SCAN run on Zr2BiN in P63/mmc finished: DOS within ~0.2 eV of EF = 0.442 states/eV per atom